Calculated properties

Ra2SrCl6 [I4/mmm] by r2SCAN+rVV10 → E_form -2.93 eV per atom
CdPb₂O₂Cl₂ [C2/m, no. 12] by r2SCAN+rVV10 → E_form -1.43 eV per atom
Ta₂BaO₂Cl₈ [P4nc, no. 104], no spin by r2SCAN+rVV10 → E_form -2.27 eV per atom
WTaKO₆ [Cm, no. 8] by DFT (r2SCAN) → E_form -2.64 eV per atom